DFT results

- LiGeBO3 (space group Cc): DFT (r2SCAN) volume 12.1 Å³/atom